Calculated properties

formula, symmetry, method, result
CaCu2Ge2, No. 139, revPBE, density of states within about 0.2 eV of the Fermi level 0.305 states/eV per atom
SbBN2, No. 160, optB88-vdW, density of states within about 0.2 eV of the Fermi level 0.224 states/eV per atom; mean Fermi velocity 5.053 10⁵ m/s